First-principles data

transition-state theory on optB88-vdW//r2SCAN+rVV10 gives the reaction O-H* + HfCl4 → O-HfCl3* + HCl at a full inhibitor layer of (dimethylamino)trimethylsilane (bound by SiMe3(NMe2) + H* → SiC3H9* + C2H7N; 2.0 per nm²) on OH/NH-covered β-Si3N4(0001), with 6.0 OH nm⁻² and 6.0 NH nm⁻² (in-plane cell area 1.50 nm², pressure of the gas 10 Pa) (remark: not checked against measurements; from a constrained structure, not a true saddle; the slab has a lower form; with estimated vibrations) a log10 of the site-normalized net reaction rate in s⁻¹ at 150 °C, with competing channels neglected of -11.6, a log10 of the site-normalized net reaction rate in s⁻¹ at 250 °C, with competing channels neglected of -9.6 and a log10 of the site-normalized net reaction rate in s⁻¹ at 350 °C, with competing channels neglected of -8.2.
transition-state theory on optB88-vdW//r2SCAN+rVV10 gives the reaction [C4H10O3P]H* + Hf(MeCp)2Me(OMe) → [C4H10O3P]Hf(MeCp)2(OMe)* + CH4 (Hf(MeCp)2Me(OMe) = methoxo(methyl)bis(methylcyclopentadienyl)hafnium) at a full inhibitor layer of butylphosphonic acid (bound by BuPO3H2 → PC4H10O3* + ½ H2; 5.4 per nm²), less one molecule per cell, on clean (110) facet of W (in-plane cell area 1.48 nm², pressure of the gas 10 Pa) (remark: not checked against measurements; a spectator ligand has slipped on or left its metal; the reference layer relaxed to a lower form; with estimated vibrations) a log10 of the site-normalized net reaction rate in s⁻¹ at 150 °C, with competing channels neglected of -11.7, a log10 of the site-normalized net reaction rate in s⁻¹ at 250 °C, with competing channels neglected of -10.4 and a log10 of the site-normalized net reaction rate in s⁻¹ at 350 °C, with competing channels neglected of -9.6.
transition-state theory on r2SCAN+rVV10 gives the reaction Ru(EtCp)2 → C14H17Ru* + H* (by C-H scission; Ru(EtCp)2 = bis(ethylcyclopentadienyl)ruthenium) at a full inhibitor layer of 1,2-ethanedithiol (bound by ethanedithiol → C2H5S2* + ½ H2; 3.2 per nm²), less one molecule per cell, on clean (0001) facet of Ru (in-plane cell area 1.57 nm², pressure of the gas 10 Pa) (remark: not checked against measurements; assumes that the H is carried off; with estimated vibrations) a log10 of the site-normalized net reaction rate in s⁻¹ at 150 °C, with competing channels neglected of 4.2, a log10 of the site-normalized net reaction rate in s⁻¹ at 250 °C, with competing channels neglected of 4.1 and a log10 of the site-normalized net reaction rate in s⁻¹ at 350 °C, with competing channels neglected of 4.1.
transition-state theory on ωB97M-V//r2SCAN+rVV10 gives the reaction [C4H12NSi]* + Ru(tmm)(CO)3 → [C4H12NSi]Ru(tmm)(CO)2* + CO (Ru(tmm)(CO)3 = tricarbonyl(trimethylenemethane)ruthenium) at a full inhibitor layer of bis(dimethylamino)dimethylsilane (bound by SiMe2(NMe2)2 + H* → SiC4H12N* + C2H7N; 1.7 per nm²), less one molecule per cell, on a-HfO2 with a surface OH coverage of 6.7 per nm² (in-plane cell area 1.19 nm², pressure of the gas 10 Pa) (remark: not checked against measurements; an unconfirmed saddle; one patch of a glass that a learned potential made; with estimated vibrations) a log10 of the site-normalized net reaction rate in s⁻¹ at 150 °C, with competing channels neglected of -18.1, a log10 of the site-normalized net reaction rate in s⁻¹ at 250 °C, with competing channels neglected of -14.6 and a log10 of the site-normalized net reaction rate in s⁻¹ at 350 °C, with competing channels neglected of -12.3.
transition-state theory on optB88-vdW//r2SCAN+rVV10 gives the reaction tBuCOOH → O2CtBu* + H* (by O-H scission, opening one of the surface's Si-O bonds; tBuCOOH = pivalic acid) on methylated amorphous SiO2 with 2.8 Si-CH3/nm² and 1.4 OH/nm² (model of SiOCH) (in-plane cell area 1.45 nm², pressure of the gas 10 Pa) (remark: r2SCAN+rVV10 missed its lab check on sticking probabilities; one patch of a glass that a learned potential made; the product can fall back, so it assumes a further step that takes 1 s; the slab may have a lower form; with estimated vibrations) a log10 of the site-normalized net reaction rate in s⁻¹ at 150 °C, with competing channels neglected of -4.6, a log10 of the site-normalized net reaction rate in s⁻¹ at 250 °C, with competing channels neglected of -6.5, a log10 of the site-normalized net reaction rate in s⁻¹ at 350 °C, with competing channels neglected of -7.7 and a log10 of the site-normalized net reaction rate in s⁻¹ at 450 °C, with competing channels neglected of -8.7.
transition-state theory on ωB97M-V//r2SCAN+rVV10 predicts that the reaction SiH3(nBu) → SiH2(nBu)* + H* (SiH3(nBu) = butylsilane) on a-Al2O3 with a surface OH coverage of 7.2 per nm² (in-plane cell area 1.11 nm², pressure of the gas 10 Pa) (remark: r2SCAN+rVV10 missed its lab check on sticking probabilities; includes a surface proton's move; one patch of a glass that a learned potential made; the product can fall back, so it assumes a further step that takes 1 s; the product is barely a minimum; the slab has a lower form; with estimated vibrations) has a log10 of the site-normalized net reaction rate in s⁻¹ at 150 °C, with competing channels neglected of -16.3, a log10 of the site-normalized net reaction rate in s⁻¹ at 250 °C, with competing channels neglected of -16.1, a log10 of the site-normalized net reaction rate in s⁻¹ at 350 °C, with competing channels neglected of -16.0 and a log10 of the site-normalized net reaction rate in s⁻¹ at 450 °C, with competing channels neglected of -16.0.
transition-state theory on r2SCAN+rVV10 predicts that the reaction [CH3S]* + Mo(CO)6 → [CH3S]Mo(CO)5* + CO at a full inhibitor layer of methanethiol (bound by MeSH → CH3S* + ½ H2; 7.8 per nm²) on bare Mo(110) (1.54 nm² cell, gas at 10 Pa) (remark: not checked against measurements; a product has no bond to the surface, and might desorb; from a constrained structure, not a true saddle; with estimated vibrations) has a log10 of the site-normalized net reaction rate in s⁻¹ at 150 °C, with competing channels neglected of -24.1, a log10 of the site-normalized net reaction rate in s⁻¹ at 250 °C, with competing channels neglected of -20.2 and a log10 of the site-normalized net reaction rate in s⁻¹ at 350 °C, with competing channels neglected of -17.5.
transition-state theory on optB88-vdW//r2SCAN+rVV10 predicts that the reaction hexyne → C6H9* + H* (by C-H scission; hexyne = 3-hexyne) on clean (111) facet of Cu (in-plane cell area 0.88 nm², pressure of the gas 10 Pa) (remark: r2SCAN+rVV10 missed its lab check on sticking probabilities; assumes that the H is carried off) has a log10 of the site-normalized net reaction rate in s⁻¹ at 150 °C, with competing channels neglected of -0.1, a log10 of the site-normalized net reaction rate in s⁻¹ at 250 °C, with competing channels neglected of 1.0, a log10 of the site-normalized net reaction rate in s⁻¹ at 350 °C, with competing channels neglected of 0.7 and a log10 of the site-normalized net reaction rate in s⁻¹ at 450 °C, with competing channels neglected of 0.6.
transition-state theory on optB88-vdW//r2SCAN+rVV10 predicts that the reaction [C6H6N]* + Mo(C6H6)2 → [C6H6N]Mo(C6H6)* + C6H6 at a full inhibitor layer of aniline (bound by aniline → C6H6N* + ½ H2; 4.5 per nm²), less one molecule per cell, on TiN (100), bare (in-plane cell area 1.78 nm², pressure of the gas 10 Pa) (remark: not checked against measurements; a structure isn't fully relaxed; an unconfirmed saddle; other bonds change too; with estimated vibrations) has a log10 of the site-normalized net reaction rate in s⁻¹ at 150 °C, with competing channels neglected of -11.5, a log10 of the site-normalized net reaction rate in s⁻¹ at 250 °C, with competing channels neglected of -9.3 and a log10 of the site-normalized net reaction rate in s⁻¹ at 350 °C, with competing channels neglected of -7.7.